First-principles data

h-boron nitride, boron on the nitrogen site, at the measured lattice, charge 0 | r²SCAN (remark: such values missed their lab check, which had only other elements) | initial-state B 1s binding-energy shift from the perfect crystal (one atom 0.0 Å from the defect's centre): -3.38 eV | initial-state B 1s binding-energy shift from the perfect crystal (mean over 3 atoms 1.6 Å from the defect's centre): -1.56 eV | initial-state B 1s binding-energy shift from the perfect crystal (mean over 3 atoms 2.9 Å from the defect's centre): 0.15 eV | initial-state B 1s binding-energy shift from the perfect crystal (one atom 3.0 Å from the defect's centre): 0.13 eV | initial-state B 1s binding-energy shift from the perfect crystal (mean over 4 atoms 3.9 Å from the defect's centre): -0.20 eV